Calculated properties

A neutral Cd-on-Ni antisite in Rb2CdNiF6 (space group Fm-3m) (40-atom cell) was studied in PBEsol+DMFT (remark: not the ground state), where its maximum PM-phase persistent d-shell moment equals 1.928 μB and its maximum instantaneous local moment of a d shell equals 1.946 μB.